Simulation summary

| formula | case | theory | remark | result |
|---|---|---|---|---|
| pristine (110) facet of AlAs | reaction Sn (adatom) + Al (top layer) → Sn (top layer) + Al (adatom) (incorporation of an adatom), 1.36 nm² supercell | r2SCAN+rVV10 | charges from the smooth valence density | Bader charge of the Sn atom (as an adatom) 0.00 e; Bader charge of the Sn atom (in the top layer) 0.67 e |
| fluorinated rutile SnO₂ (110) facet with 9.3 × 10¹⁴ F atoms/cm² | top Sn atom (originally bonded to 5 O and 1 F) carrying 3 acnac (the surface has 3 F fewer; acnac = 4-iminopent-2-en-2-olate), 1.29 nm² surface cell | r2SCAN+rVV10 | a state may be metastable; crowded by its periodic images; sensitive to the slab's thickness | Bader atomic charge of Sn 2.53 e; total Bader charge of the ligands -1.46 e; Δz of the Sn atom (positive outward) 2.50 Å; shortest bond length between the Sn atom and the surface 2.10 Å; number of unbroken bonds between the Sn atom and the surface 1 |